Computed values

r²SCAN predicts that the (100) surface of Rb4GaI5 (I4) (16.9 Å film) has an ionization potential (IP) of 5.19 eV.
GGA-PBEsol gives neutral V(Si) in tetragonal Ge2Si (I41/amd) (cell size N_atoms = 30) a calculated energy of the lowest unoccupied state relative to the highest occupied state of 0.000 eV.
revM06 predicts that Fe substituting for Mn in Mn2GeBr6 (C2/m) (1 in 8) has a M_tot per cell of 39 Bohr magnetons and a maximum local spin moment of 4.609 Bohr magnetons.
GGA-PBEsol gives tetragonal TaHfSi (P4/nmm) a lowest zone-centre optic mode frequency (negative when imaginary) of 100.3 cm-1.
GGA-PBEsol predicts that the tetragonal ScYTe(100) surface (P4/nmm) (8.4 Å thick film) has a density of electronic states g(E) within roughly 0.2 eV on either side of the Fermi level of 1.032 states/eV per atom.
SevenNet-0 (machine-learned potential) gives a neutral C vacancy (site 3 of 3) in Nb2VWC3 (R3m) (28-atom cell, from the pure elements) a formation energy E_f of 1.52 eV.
HSE gives orthorhombic HgBeS2 (Pna21) a V/N of 19.2 Å³/atom.
r²SCAN predicts that tetragonal Ga2Y4O (I4/mmm) has a V/N of 23.1 Å³/atom.
GGA-PBEsol predicts that a (110) film of CoPtCuAl5 (about 8 Å thick, with In for the outermost Al) has a work function Φ of 4.31 eV.
HSE predicts that the (100) surface of BaPd2SnSb (P4/nmm) (4.7 Å film) has a density of electronic states g(E) within roughly 0.2 eV on either side of the Fermi level of 0.599 states/eV per atom.
r²SCAN predicts that trigonal CrMgRbF6 (P312) has a maximum local spin moment of 2.556 Bohr magnetons.
HSE gives P(N) (site 5 of 8) in monoclinic Al4Sc3YN8 (Cm) (3.12% P-doped) (remark: doubtful: the cells may differ in a second way, such as a distortion that only some of them made, so their differences needn't come from the stated change) a lattice parameter b of 4.641 Å and a volumetric strain based on volume per atom of 4.659 %.
GGA-PBEsol predicts that neutral V(In) in cubic InLa7 (Fm-3m) (La-rich environment, 32 atoms per supercell) (remark: doubtful) has a formation energy E_f of 1.01 eV.
LDA predicts that cubic Au2ScMg (Fm-3m) (remark: doubtful: it includes the strain energy of another functional's geometry) has a ΔEf of -0.78 eV atom⁻¹.
WC gives the tetragonal MgBa2S2I2(100) surface (I4/mmm) (5.0 Å thick film) a conduction band minimum below the vacuum level of 2.29 eV.
GGA-PBEsol gives the tetragonal Nb3Ti2N5(110) surface (I4/mmm) (4.3 Å thick film) a surface energy per unit area of 1.39 J m⁻².
r²SCAN gives Sb(Si) in rhombohedral La2MgSiO6 (R-3) (substitution level 1/4) a unit cell dimension a of 5.468 Å, a c lattice constant of 13.32 Å, an average nearest-neighbor distance at the 6-coordinate dopant site of 1.945 Å and a volumetric strain based on volume per atom of 3.920 %.
MACE-MPA-0 (machine-learned potential) predicts that a neutral H interstitial in Sc6In2N (Fm-3m) (36-atom cell, from the pure elements) has a formation energy E_f of -0.84 eV.
HSE predicts that the tetragonal Cu5Ni4(100) surface (I4/mmm) (11.2 Å thick film) (remark: doubtful: it includes the strain energy of another functional's geometry) has a surface energy per unit area of 1.04 J m⁻².
HSE gives a (010) slab of monoclinic silver permanganate (AgMnO4) (P21/c) (4.2 Å thick film) a calculated Eg of 2.72 eV.
GGA-PBEsol predicts that the tetragonal Zn2AgPt2(100) surface (P4/mbm) (7.3 Å thick film) has a surface energy per unit area of 1.73 J m⁻².
GGA-PBEsol gives tetragonal Sn2GeC (P-4m2) a V/N of 21.6 Å³/atom.
r²SCAN gives Mg7Sc7PSe13 (R3) a unit cell dimension a of 9.988 Å and a c lattice constant of 19.98 Å.
GW (G₀W₀@HSE06) predicts that Zn(Cd) in rhombohedral CdNiF6 (R-3) (substitution level 1/4) has a calculated largest Eg near the Fermi energy of 5.263 eV and a calculated energy of the lowest unoccupied state relative to the highest occupied state of 5.263 eV.
r²SCAN gives neutral Zn(Rh) in tetragonal Ga2ZnCuRh4 (P4/mmm) (cell size N_atoms = 32) a density of electronic states g(E) within roughly 0.4 eV on either side of the Fermi level of 0.466 states/eV per atom.
GGA-PBEsol predicts that the hexagonal Hf4C2AsS(11-20) surface (P-6m2) (5.0 Å thick film) has a density of electronic states g(E) within roughly 0.2 eV on either side of the Fermi level of 0.525 states/eV per atom.
mBEEF gives P(As) (next to 6 Hf) in trigonal HfMnAs2 (P-3m1) (6.25% P-doped) a density of electronic states g(E) within roughly 0.4 eV on either side of the Fermi level of 0.352 states/eV per atom, a degree of spin polarisation around EF of -6.80 %, a M_tot per cell of 30.27 Bohr magnetons and a maximum local spin moment of 3.776 Bohr magnetons.
r2SCAN+SOC gives neutral V(La) (next to 1 Ge and 5 Se) in tetragonal La5GeSe4 (I4/m) (cell size N_atoms = 30) a density of electronic states g(E) within roughly 0.4 eV on either side of the Fermi level of 0.405 states/eV per atom.
LDA predicts that trigonal Co4Rh3Ru5 (P3m1) has a density of electronic states g(E) within roughly 0.4 eV on either side of the Fermi level of 1.123 states/eV per atom, a degree of spin polarisation around EF of -6.16 % and a maximum local spin moment of 1.613 Bohr magnetons.
SevenNet-0 (machine-learned potential) predicts that rhombohedral PtSn3S7Te (R3m) has a ΔEf of -0.32 eV atom⁻¹.
r2SCAN+rVV10 predicts that a two-dimensional (2D) nanosheet of orthorhombic GaInSe3 (Cmc21) (1-layer-thick film) has a hole conductivity effective mass (directional harmonic mean) of 0.530 mₑ.
rVV10 predicts that monoclinic MoSnS3Se (C2/m) has a density of electronic states g(E) within roughly 0.4 eV on either side of the Fermi level of 0.494 states/eV per atom.